Simulation summary

Within r²SCAN, monoclinic YFeInGaN4 (P21, No. 4) is found to have a density ρ of 5.80 g/cm3, an energy above the convex hull of competing phases of 110 meV per atom and an atomisation energy per atom of 4.75 eV/atom.
hexagonal Nb2SiO5 (P63/mmc, No. 194) was studied in r²SCAN, where its density ρ equals 5.61 g/cm3, its energy above the convex hull of competing phases equals 351 meV per atom, its atomisation energy per atom equals 6.37 eV/atom and its D(EF) equals 0.04 per eV per atom.
Within r²SCAN, monoclinic FeScGaAlN4 (Cm, No. 8) is found to have a density ρ of 4.77 g/cm3, an energy above the convex hull of competing phases of 25 meV per atom, an atomisation energy per atom of 5.41 eV/atom and a D(EF) of 0.07 per eV per atom.
tetragonal TiMoSi2 (P4/mbm, No. 127) was studied in r²SCAN, where its density ρ equals 5.77 g/cm3, its energy above the convex hull of competing phases equals 86 meV per atom, its atomisation energy per atom equals 5.47 eV/atom and its D(EF) equals 0.30 per eV per atom.
triclinic Ag2Zn3SiAs4 (P-1, No. 2) was studied in r²SCAN, where its density ρ equals 5.96 g/cm3, its energy above the convex hull of competing phases equals 74 meV per atom, its atomisation energy per atom equals 2.76 eV/atom and its D(EF) equals 0.23 per eV per atom.
triclinic SrV2O4Se2 (P-1, No. 2) was studied in r²SCAN, where its density ρ equals 4.22 g/cm3, its energy above the convex hull of competing phases equals 80 meV per atom, its atomisation energy per atom equals 5.29 eV/atom and its D(EF) equals 0.11 per eV per atom.
Within r²SCAN, monoclinic SnMoO4 (C2/c, No. 15) is found to have a density ρ of 5.09 g/cm3, an energy above the convex hull of competing phases of 136 meV per atom and an atomisation energy per atom of 5.23 eV/atom.
Within GGA-PBEsol, hexagonal Mn8AsSe7 (P-6m2, No. 187) is found to have a density ρ of 6.56 g/cm3, an energy above the convex hull of competing phases of 84 meV per atom and a D(EF) of 0.30 per eV per atom.
Within r²SCAN, rhombohedral Y2HfFe6Ru3B6 (R-3m, No. 166) is found to have a density ρ of 8.41 g/cm3, an atomisation energy per atom of 5.83 eV/atom and a D(EF) of 0.382 per eV per atom.
Sn2IrO6 (Pmn21) was studied in r²SCAN+rVV10, where its density ρ equals 8.41 g/cm3, its energy above the convex hull of competing phases equals 31 meV per atom, its atomisation energy per atom equals 5.11 eV/atom and its D(EF) equals 0.17 per eV per atom.
Within r²SCAN, delta-dinickel silicide is found to have a density ρ of 7.56 g/cm3, an atomisation energy per atom of 5.19 eV/atom and a D(EF) of 0.472 per eV per atom. Experimentally, Ni2Si (Pnma) has a density of 7.4 g/cm³ (300 K).
GaSnTaS5 (P1) was studied in r²SCAN+rVV10, where its density ρ equals 4.96 g/cm3, its energy above the convex hull of competing phases equals 64 meV per atom, its atomisation energy per atom equals 4.59 eV/atom and its D(EF) equals 0.19 per eV per atom.